Calculated properties

Calculations on a single Mg atom adsorbed at the B step edge (triangular microfacet) of Cu(111) with transition-state theory on RPBE with r²SCAN+rVV10's prefactor (remark: the same calculation in r2SCAN+rVV10 missed its lab check on barriers; the prefactor is assumed, and may be tenfold off) yield an exchange rate per path for step descent at 25 °C of 2.4e+08 s⁻¹, an exchange rate per path for step descent at 100 °C of 1.5e+09 s⁻¹, an exchange rate per path for step descent at 250 °C of 1.2e+10 s⁻¹ and an exchange rate per path for step descent at 400 °C of 3.6e+10 s⁻¹.

With optB88-vdW//rev-vdW-DF2, we obtain for the reaction HI* → H* + I* on Ru(0001) precovered with 2.9 tmm per nm² (1.02 nm² cell, tmm: trimethylenemethane) (remark: the same calculation in rev-vdW-DF2 missed its lab check on clean surfaces' barriers) a forward barrier E_a,fwd, referenced to the adsorbed reactant of 0.33 eV and a reverse barrier referenced to the products adsorbed separately of 2.38 eV.

With r2SCAN, we obtain for Al_Zn–Cu_Zn in wurtzite zinc monoxide (charge 0, C1 symmetry, local vibrational mode: the 3rd highest of 7) (remark: its lab check passed, but had no case like this; the structure may be metastable in r2SCAN) a harmonic frequency ω of 673 cm^-1.

With PBEsol on HSE06 geometries, we obtain for F_O–Y_Hf in hafnium zirconate (HfZrO4) in Pc (polar orthorhombic phase, Hf and Zr in alternate (001) planes, charge +1, spin 1/2, on the O site with 2 Hf and 1 Zr at a mean 2.11 Å, about C1 symmetry, nucleus: Zr with 7 O at 2.05 to 2.24 Å, 2.17 Å from the atom with the most spin) (remark: a lower, rearranged state exists; the isotropic part lacks core polarization) a ⁹¹Zr anisotropic hyperfine coupling constant b (A∥ = a + 2b) of -0.31 MHz.

With r²SCAN+rVV10, we obtain for Mg-Ge co-doped wurtzite AlN with 8.33% Mg and 8.33% Ge on the cation sites (unstressed, disorder represented by a single Al40Mg4Ge4N48 quasirandom cell) a Q_Bader(Ge), mean of 2.06 e.

Calculations on the reaction F(g) → F(surface) on F-covered Rh(111) at a coverage of 5.4 F atoms/nm², starting from the clean surface (simulation cell with a 0.75 nm² cross-section parallel to the surface) with RPBE//r²SCAN+rVV10 (remark: r2SCAN+rVV10 missed its lab check; r2SCAN+rVV10's magnetism here may be an artefact) yield an avg. reaction energy, zero to current coverage of -3.15 eV.

With r2SCAN, we obtain for a N_O center in cubic yttrium sesquioxide in Ia-3 (charge +2, C1 symmetry, local vibrational mode: the only one, mainly a stretch of O-N) (remark: its lab check passed, but had no case like this) a harmonic frequency ω of 1015 cm^-1, a localised-mode wavenumber in the harmonic approximation for ¹⁵N rather than ¹⁴N on the defect's N site of 996 cm^-1 and a harmonic wavenumber after ¹⁶O → ¹⁸O isotopic substitution of one oxygen atom 1.39 Å from the defect's nitrogen of 989 cm^-1.

With PBEsol, we obtain for Hf0.5Zr0.5O2 in space group Pca2₁ (No. 29) ((101) epitaxial film, biaxial strain of +2%, alloy modelled by one Hf16Zr16O64 SQS, spatially uniform switching via a tetragonal structure) (remark: not checked against measurements; the tetragonal structure is distorted) a ferroelectric switching energy barrier of 41.3 meV per formula unit and a half of the polarisation reversal 2P_s along the c-axis of 48.8 μC/cm2.